DFT results

crystal, space group, system, theory, remark, electron affinity χ [eV], expt.
Zn5S3SeTe, Imm2, "(1 0 0) surface plane, t_film = 5.9 Å", LAK, -, 3.44, -
α-cristobalite silica, -, "(1 0 0) surface plane, t_film = 5.0 Å", LDA, -, 3.35, "SiO2 (amorphous): electron affinity = 0.9 eV (300 K, approximate)"
rhombohedral BiI3, R-3, "sheet, 1 layer", PBE+D3(BJ), -, 3.89, -
baddeleyite-type TaNO, -, "(0 0 1) surface plane, t_film = 7.7 Å", vdW-DF-C09, -, 4.92, -
In3Al2P2As3, Cm, "(0 1 0) surface plane, t_film = 4.1 Å", PBEsol, -, 3.72, -
WMoS4, Cm, "nanosheet, 1 layer thick", LDA, -, 4.25, -
molybdenum diselenide, -, "Fe(Mo) center in a sheet, x_Fe = 25%", r²SCAN, -, 5.00, -
WSSe, R3m, "nanosheet, 4 monolayers", PBEsol, doubtful, 5.62, -
sodium carbide, I4_1/acd, "(1 1 0) surface plane, t_film = 9.6 Å", PBE, -, 1.53, -
lithium bismuthate, R-3c, "(11-20) surface plane, t_film = 10.8 Å", PBEsol, -, 7.14, -
wurtzite cadmium telluride, -, "(10-10) surface plane, t_film = 16.2 Å", PBE, -, 4.22, "CdTe (zinc blende, F-43m): electron affinity = 4.3 eV"
SnSiO4, C222_1, "(1 1 0) surface plane, t_film = 15.3 Å", PBEsol, -, 5.77, -
Ga2TeSe, Cm, "nanosheet, 2 monolayers", optB86b-vdW, doubtful, 4.05, -
Sc2AlN3, I4/mmm, "(0 0 1) surface plane, t_film = 6.5 Å", r²SCAN, -, 1.93, -
scandium aluminate, R3c, "(11-20) surface plane, t_film = 5.1 Å", PBE, -, 2.89, -
ZrO2, P42/nmc, "(100) surface, 3.6 Å film", revPBE, -, 2.49, ZrO2 (phase not stated): electron affinity = 2.07 eV
TiSn2S4Se2, C2/m, "nanosheet, 1 layer thick", PBE+D3(BJ), -, 5.74, -
In2GaSb3, Imm2, "(100) surface, 9.0 Å film", PBEsol, -, 3.92, -
InGaNSb, P3m1, "(11-20) surface, 7.8 Å film", LDA, -, 4.44, -
SrSnS3, Pnma, "(0 1 0) surface plane, t_film = 5.8 Å", PBE0@PBE, -, 3.88, -
InGaSe2, P3m1, "nanosheet, 3 monolayers", PBE+D3(BJ), doubtful, 4.48, -
wurtzite ZnSe, P63mc, "(10-10) surface, 13.8 Å film", rev-vdW-DF2, -, 4.22, "ZnSe (cubic, F-43m): electron affinity = 4.09 eV"
aluminum tantalate, P2/c, "(0 0 1) surface plane, t_film = 9.8 Å", HSE06@PBE, -, 3.15, -
CaZn2Sb2, P-3m1, "(11-20) surface plane, t_film = 4.5 Å", PBE, -, 3.35, -